{"compound": "amorphous-phase LaAlO3", "system": "reaction La-O + NH3 → La-NH2 + H-O of one molecule with one La-O bond, at one 2.37 Å bond picked for a low product, with the attacked La bonded to 6 O, and the leaving O to 4 La at angles of 96°, 115° and 138° to the bond, at the transition state", "method": "r²SCAN+rVV10", "remark": "a learned potential made the glass; other bonds change too; the attacked bond doesn't fully break", "net charge on the attacked La by Bader partitioning [e]": 2.13, "net Bader charge on the departing O [e]": -1.34, "net atomic charge of the molecule's N from Bader analysis [e]": -1.52, "net Bader charge on the transferring H [e]": 0.47}
{"compound": "Cu(111) (clean surface)", "system": "C atom (bonded to 3 H and Si; one of 2 alike) of intact adsorbed SiMe2(NMe2)2, adsorption density 1.14 nm⁻²", "method": "r²SCAN on r²SCAN+rVV10 geometries", "remark": "the hole is probably overscreened in this small cell", "Bader charge of C with the core hole (hole charge included) [e]": -1.46, "adsorbate Bader electron gain in the core-hole state (overstates charge transfer)": 0.43}
{"compound": "4H-CSi", "system": "pair made of C-site N and a missing Si atom, 4H, charge state -2, S = 1/2, hexagonal C and quasi-cubic Si sites, approximately C1 symmetry", "method": "HSE06 hybrid DFT", "net spin magnetization summed over all C sites [electrons]": 0.94, "net spin magnetization summed over all N sites [electrons]": 0.01, "net spin magnetization summed over all Si sites [electrons]": 0.05}
{"compound": "an isolated pair of neutral Br and Mo atoms", "system": "lowest electronic state found, relative to the separate atoms", "method": "scalar-relativistic ωB97M-V", "remark": "not checked against measurements", "pair potential V(r) at r = 2.2 Å [eV]": -2.874}